Simulation summary

According to r2SCAN with semicore states, a Zn atom (bonded to 5 O at 1.93 to 2.25 Å) in non-crystalline InGaZnO4 (quenched structure 3, no defects) (remark: such values missed their lab check; a learned potential made the glass) has a ⁶⁷Zn quadrupole coupling constant (C_Q) of -31.7 MHz.